[r2SCAN] Mo9Se11 (P63/m), single silicon impurity atom (remark: it replaces Se): enthalpy of solution at saturation = 2.23 eV, volume change ΔV = -1.6 Å³ per solute atom
[r²SCAN+rVV10] 1T-vanadium(IV) selenide, single silicon impurity atom (remark: it replaces V): enthalpy of solution at saturation = 0.36 eV, volume change ΔV = 2.4 Å³ per solute atom
[r2SCAN] YMgAg (P-62m), single gallium impurity atom (remark: it replaces Ag): enthalpy of solution at saturation = 0.12 eV, volume change ΔV = -2.6 Å³ per solute atom
[r2SCAN] vanadium digermanide (P6222), single gallium impurity atom (remark: it replaces Ge): enthalpy of solution at saturation = -0.06 eV, volume change ΔV = -0.4 Å³ per solute atom
[r2SCAN] filled skutterudite LaRu4Sb12, single tellurium impurity atom (remark: it replaces Sb): enthalpy of solution at saturation = 0.27 eV, volume change ΔV = 1.3 Å³ per solute atom
[r2SCAN] NaCl-type yttrium monoarsenide, single copper impurity atom (remark: it replaces As): enthalpy of solution at saturation = 0.74 eV, volume change ΔV = -2.3 Å³ per solute atom
[r2SCAN] τ-MnAl (P4/mmm), dilute Mg solute (remark: it replaces Mn): enthalpy of solution at saturation = 0.54 eV, volume change ΔV = 7.6 Å³ per solute atom
[r2SCAN] η-AuSn4 (Ccce), single copper impurity atom (remark: it replaces Au): enthalpy of solution at saturation = 0.28 eV, volume change ΔV = -6.9 Å³ per solute atom
[r2SCAN] Hf5Al3N (P63/mcm), dilute Sn solute (remark: it replaces Al): enthalpy of solution at saturation = -0.17 eV, volume change ΔV = 4.3 Å³ per solute atom
[r2SCAN] Mg2Pt (I4/mcm), single indium impurity atom (remark: it replaces Mg): enthalpy of solution at saturation = 0.19 eV, volume change ΔV = 0.4 Å³ per solute atom
[r2SCAN] Zr5Pb3S (P63/mcm), single strontium impurity atom (remark: it replaces Zr): enthalpy of solution at saturation = 1.04 eV, volume change ΔV = 14.4 Å³ per solute atom
[r2SCAN] zirconium disilicide (Cmcm), dilute boron incorporated on the silicon sublattice: enthalpy of solution at saturation = 0.87 eV, volume change ΔV = -8.5 Å³ per solute atom